SnTi₃Sc₂Na₂O₁₂ (R3) | vdW-DF3-opt2 (remark: doubtful: it includes the strain energy of another functional's geometry) | mixing enthalpy with respect to R3 NaScTi₂O₆ and R3 NaScSn₂O₆: 18.54 meV/atom